The (110) surface of Co4CuAl5 (P4/mmm) (8.0 Å film) was studied in HSE12s, where its computed electronic band gap equals 0.00 eV.
Ti2MoCo9 (R3m) was studied in SG4, where its DOS near E_F (about ±0.4 eV) equals 1.284 states/eV per atom.